compound & symmetry & case & theory & ionization potential (IP) [eV] \\
\hline
TiSiC2 & R3m & (11-20) surface, 9.5 Å film & DFT-HSE06 & 4.7 \\